Simulation summary

According to PBEsol+DMFT, the vanadium molybdenum sulfide VMo₂S₄ (C2/m) (remark: not the ground state) has a largest lasting moment of a d shell in the paramagnet of 2.566 μB and a largest instantaneous moment of a d shell of 2.841 μB.
According to MACE-MPA-0 (machine-learned potential), the magnesium platinum oxide Mg₂PtO₄ (Cmmm) has a volume of 11.5 Å³ per atom.
At the LDA level, SnSi₄Ge₂C (Pm) (+2% isotropic strain within the (001) plane) shows a volume of 19.2 Å³ per atom.
According to PET-OMAD-S (machine-learned potential), the strontium zinc oxide SrZnO₂ (R-3m) (at 6 GPa) (remark: without LO-TO splitting) has a highest zone-center phonon of 798 cm⁻¹.
According to GGA-PBEsol, Cs₂SeI₄ (I4/mmm) has a volume of 49.4 Å³ per atom.
According to GGA-PBEsol, AlInPSb (R3m) (-2.4% isotropic strain within the (0001) plane) has a volume of 26.1 Å³ per atom.
According to PET-OMAD-S+D3(BJ) (machine-learned potential), the hafnium zirconium tin sulfide HfZrSnS₆ (R3) has a lowest optical phonon at the zone centre (negative if imaginary) of 58.11 cm⁻¹.
At the HSE06 level, MgAlGaSnAs4 (I-4) (at 1 GPa) shows a change in volume of -1.523 %.
At the PET-MAD-S 1.6 (machine-learned potential) level, Ga₂In₂N₃As (P3m1) shows a bulk modulus of 120 GPa.
According to GGA-PBEsol, Sc₂AgAsSe₂ (I-4m2) has a volume of 26.8 Å³ per atom.
According to r²SCAN, the indium bismuth telluride InBiTe₂ (R-3m) has a volume of 33.7 Å³ per atom.
According to AFQMC, B₂CTe (I-42d) has a cohesive energy of 5.032 eV/atom.
According to HSE06, the lanthanum gold sulfide La₅AuS₈ (I-4) has a theoretical smallest direct gap of 2.376 eV.
At the MACE-MPA-0 (machine-learned potential) level, intermetallic AlVW (P3m1) shows a formation energy of -0.11 eV per atom.
According to TM, intermetallic WPt₂Cu (P4/mmm) (-1.5% isotropic strain within the (100) plane) has a density of states within about 0.2 eV of the Fermi level of 0.445 states/eV per atom, a mean Fermi velocity of 5.500 10⁵ m/s, an energy relative to the unstrained cell of 9.963 meV/atom and a mean in-plane stress, positive in tension of -7.447 GPa.
According to MEAM (force field), MoPd4 (I4/m) (+3% biaxial strain in the (001) plane, other dimensions held) (remark: without LO-TO splitting) has a highest zone-center phonon of 180 cm⁻¹.